Computed values

Compound & System & Method & Remark & Segregation energy from its most stable site in bulk Rh (negative if bound) [eV] \\
\hline
germanium diffusion along the Σ11 (113)[1-10] symmetric tilt grain boundary in face-centered cubic rhodium & - & r²SCAN & this method missed its lab check & -0.30 \\
in-plane Hf diffusion at the Rh(111)/TiN(111) coincidence interface (Ti-terminated TiN) & coincidence-site match of 16:13 surface cells, θ = 13.9°, TiN strain -0.4%, -0.4% & r²SCAN & this method missed its lab check; an idealized interface; metastable, as the host can rebuild around the defect & 0.08 \\